First-principles data

With r²SCAN, we obtain for Ti-for-Sc substitution at the Al3Sc(111)‖w-AlN(000-1) (N-terminated) coincidence interface (most stable site, one solute atom per 1.16 nm², matched at 4:13 surface cells, rotated by 13.9°, AlN strained by 3.2% and 3.2%) (remark: an idealized interface, with no sites tried inside the AlN) a shortest Ti-Al distance from the solute of 2.78 Å, a shortest Ti-Sc distance from the solute of 3.71 Å, a Bader charge on the Ti solute atom of 0.97 e, a magnetic moment of the Ti solute (Hirshfeld) of 0.00 μB and a Ti solute Voronoi volume of 17.7 Å3.